Calculated properties

optB86b-vdW run on YAgGa [P-6m2] finished: density of states within about 0.4 eV of the Fermi level = 0.529 states/eV per atom
GGA-PBEsol run on NbV3Au2 [P-1] finished: density of states within about 0.4 eV of the Fermi level = 0.981 states/eV per atom, shear modulus (Hill average) = 58.67 GPa, Young's modulus (Hill average) = 159.5 GPa, highest zone-centre vibration of the computed cell = 285.0 cm⁻¹, Poisson's ratio (Hill average) = 0.359, longitudinal speed of sound in a polycrystal = 4.779 km/s
GGA-PBEsol run on ordered Sc2HfAl0.5In0.5C [I4/mmm] finished: density of states within about 0.4 eV of the Fermi level = 0.396 states/eV per atom, shear modulus (Hill average) = 96.53 GPa, Young's modulus (Hill average) = 229.3 GPa, highest zone-centre vibration of the computed cell = 580.6 cm⁻¹, energy of mixing from Sc2HfInC and Sc2HfAlC in the P4/mmm structure = 0.948 meV/atom, Poisson's ratio (Hill average) = 0.188
HSE run on HfNb3PdIn [P1] finished: density of states within about 0.4 eV of the Fermi level = 0.627 states/eV per atom
HSEsol run on Co5PtNi2 [I4/mmm] finished: density of states within about 0.4 eV of the Fermi level = 0.298 states/eV per atom, spin polarisation near the Fermi level = -35.39 %, largest spin moment on one atom = 2.163 μB, energy of mixing from Co3Ni and Pt3Ni in the Pm-3m structure = -110.0 meV/atom
vdW-DF-C09 run on IrRu [C2/m] finished: density of states within about 0.4 eV of the Fermi level = 0.954 states/eV per atom, energy of mixing from Ru and Ir in the P63/mmc structure = -78.36 meV/atom
GGA-PBEsol run on ordered PtCo2Al0.5Ga2.5 [I4/mmm] finished: density of states within about 0.4 eV of the Fermi level = 0.409 states/eV per atom
HSE run on Ta4P4Te3Se [C2] finished: density of states within about 0.4 eV of the Fermi level = 0.308 states/eV per atom, energy of mixing from TaPSe and TaPTe in the Immm structure = 19.01 meV/atom